Simulation summary

When an O vacancy holding one H (charge 0; with one electron trapped on metals) in amorphous InGaZnO4 of low density (5.24 g/cm³) is calculated with r2SCAN (remark: not checked against measurements; a learned potential made the glass; such forms are almost never the stable ones; some sites may ionize in a larger cell; some sites aren't minima in HSE06), the second-moment width √M$_{2}$ of the whole EPR spectrum from In, Ga and H hyperfine couplings (mean value for 14 sites) is 325.6 mT, the standard deviation σ of the entire electron paramagnetic resonance spectrum due to indium, gallium and hydrogen hyperfine splittings, smallest of 14 sites is 49.7 mT, the highest root-mean-square width of the overall ESR hyperfine envelope from In, Ga and H nuclei among 14 sites is 701.5 mT and the 1σ spread among 14 sites in the standard deviation of the whole electron spin resonance pattern due to indium, gallium and hydrogen hyperfine splittings is 240.8 mT.
We ran HSE06 on r2SCAN geometries on an O vacancy (charge +1; the missing O was bonded to 1 Ga and 3 Zn; nearest metals Ga at 1.9 Å, Zn at 2.2 Å, Zn at 2.3 Å, Zn at 2.5 Å and Zn at 3.5 Å) in amorphous Ga-Zn oxide (Ga:Zn = 1:2) (remark: not checked against measurements; a learned potential made the glass; it may ionize in a larger cell; this form is never the stable one in HSE06) and found that its root-mean-square width of the entire electron spin resonance spectrum arising from indium, gallium and hydrogen hyperfine interactions is 107.2 mT, its second-moment width √M$_{2}$ of the full In, Ga and H ESR hyperfine envelope omitting the nucleus with the largest share of M$_{2}$ is 1.2 mT and its PR_spin (fraction of cell, ≈160 atoms) is 0.031.
When an O vacancy (charge +1; the missing O was bonded to 2 In and 2 Zn; nearest metals In at 2.0 Å, Zn at 2.0 Å, In at 2.5 Å, Zn at 2.7 Å and Zn at 3.1 Å) in amorphous oxide with a metal composition of In:Ga:Zn = 5:1:6 is calculated with r2SCAN (remark: not checked against measurements; a learned potential made the glass; it may ionize in a larger cell; this form is never the stable one in HSE06), the root-mean-square width of the entire electron spin resonance spectrum arising from indium, gallium and hydrogen hyperfine interactions is 304.6 mT, the second-moment width √M$_{2}$ of the full In, Ga and H ESR hyperfine envelope omitting the nucleus with the largest share of M$_{2}$ is 64.9 mT and the PR_spin (fraction of cell, ≈160 atoms) is 0.092.
We ran HSE06 on r2SCAN geometries on an O vacancy holding one H (charge 0; as H on metal; the missing O was bonded to 3 Ga; nearest metals Ga at 1.7 Å, Ga at 1.9 Å, Ga at 2.5 Å, Ga at 3.3 Å and Ga at 3.3 Å) in glassy Ga$_{2}$O$_{3}$ (remark: not checked against measurements; a learned potential made the glass; this form is never the stable one in HSE06) and found that its root-mean-square width of the entire electron spin resonance spectrum arising from indium, gallium and hydrogen hyperfine interactions is 161.4 mT, its second-moment width √M$_{2}$ of the full In, Ga and H ESR hyperfine envelope omitting the nucleus with the largest share of M$_{2}$ is 14.3 mT and its PR_spin (fraction of cell, ≈180 atoms) is 0.018.